CoMoN2 (P6_3mc) / r²SCAN (remark: doubtful) / B_0 257 GPa
Rb2Pt3Se4 (Fmmm) / PET-OMat-S (machine-learned potential) / B_0 19 GPa